BiRhO3 (R3c)
functional: r2SCAN
bulk modulus B: 146 GPa